r2SCAN ΔSCF on r2SCAN+rVV10 geometries gives a C atom (in CH3Al; bonded to 3 H and Al) of the adsorbed product of the step AlMe2* → AlMe* + Me* (earlier: AlMe3 monomer dissociates at its bond to Me) on adsorbate-free Cu(111) (adsorbed at an areal density of 1.14/nm²) (remark: not checked against measurements; the product may have lower forms) an initial-state part of the C 1s shift (relative to C bonded to 3 H and Al in gaseous AlMe3, after adding the adsorbate-free surface's work function) of 1.31 eV.